Calculated properties

Crystal; Space group; Case; Method; Result; measured
scheelite-type LuVO4; -; -; r2SCAN; "mass density 7.09 g/cm³; decomposition energy ΔEd (compound minus competing phases) 21 meV atom⁻¹; E_coh per atom 6.62 eV atom⁻¹"; LuVO4 (zircon-type, I41/amd): density = 6.266 g/cm³ (single crystal, 296 K, X-ray density, single-crystal X-ray diffraction)
Th3Pd2Ga5Al4; Immm; -; r2SCAN; "mass density 8.30 g/cm³; decomposition energy ΔEd (compound minus competing phases) 84 meV atom⁻¹; E_coh per atom 4.56 eV atom⁻¹; DOS at the Fermi level 0.30 per eV per atom"; -
LiBC2; C2; -; r2SCAN; "mass density 2.10 g/cm³; E_coh per atom 6.04 eV atom⁻¹; DOS at the Fermi level 0.02 per eV per atom"; -
SrRhF6; R-3m; -; r2SCAN; "mass density 4.81 g/cm³; E_coh per atom 4.28 eV atom⁻¹"; -
TlAgSr2O4; Cmmm; -; r2SCAN; "mass density 7.31 g/cm³; decomposition energy ΔEd (compound minus competing phases) 58 meV atom⁻¹; E_coh per atom 4.25 eV atom⁻¹; DOS at the Fermi level 0.03 per eV per atom"; -
RbNbO3; P6_3/mmc; -; r2SCAN; "mass density 5.05 g/cm³; decomposition energy ΔEd (compound minus competing phases) 88 meV atom⁻¹; E_coh per atom 5.78 eV atom⁻¹"; -
NaBiTi2O6; P4mm; -; r2SCAN; "mass density 5.99 g/cm³; decomposition energy ΔEd (compound minus competing phases) 60 meV atom⁻¹; E_coh per atom 5.57 eV atom⁻¹"; Na0.5Bi0.5TiO3 (alloy, rhombohedral perovskite, R3c): density = 6.01 g/cm³ (ceramic, X-ray density, powder XRD Rietveld)
kappa-phase Hf9Mo4Ge; -; -; r2SCAN; "mass density 12.18 g/cm³; decomposition energy ΔEd (compound minus competing phases) -5 meV atom⁻¹; E_coh per atom 6.21 eV atom⁻¹; DOS at the Fermi level 0.57 per eV per atom"; -
NiAl3; Fm-3m; -; r2SCAN; "mass density 4.20 g/cm³; E_coh per atom 3.93 eV atom⁻¹; DOS at the Fermi level 0.52 per eV per atom"; NiAl3 (Pnma): density = 3.957 g/cm³ (X-ray)
RbCdBr3; Pnma; -; r²SCAN+rVV10; "mass density 4.73 g/cm³; decomposition energy ΔEd (compound minus competing phases) -24 meV atom⁻¹; E_coh per atom 2.78 eV atom⁻¹"; density = 4.68 g/cm³ (NH4CdCl3 type)
La5CAs3; P6_3/mcm; spin-restricted; r2SCAN; "mass density 6.53 g/cm³; E_coh per atom 5.21 eV atom⁻¹; DOS at the Fermi level 0.632 per eV per atom"; -
Na7Re2N7; P-1; -; r2SCAN; "mass density 3.69 g/cm³; E_coh per atom 3.86 eV atom⁻¹"; -
K2CuF4; Cmce; -; PBE; "mass density 3.13 g/cm³; decomposition energy ΔEd (compound minus competing phases) -12 meV atom⁻¹; E_coh per atom 3.70 eV atom⁻¹"; K2CuF4 (I4/mmm): density = 3.29 g/cm³
NaFeCl4; Cmcm; -; r²SCAN+rVV10; "mass density 2.34 g/cm³; decomposition energy ΔEd (compound minus competing phases) 5 meV atom⁻¹; E_coh per atom 3.37 eV atom⁻¹"; -
CsNa2Au3Bi2; R-3m; -; r²SCAN+rVV10; "mass density 8.46 g/cm³; E_coh per atom 2.80 eV atom⁻¹"; -
Zr2TaB6; P6/mmm; -; r2SCAN; "mass density 8.03 g/cm³; decomposition energy ΔEd (compound minus competing phases) 4 meV atom⁻¹; E_coh per atom 7.22 eV atom⁻¹; DOS at the Fermi level 0.20 per eV per atom"; -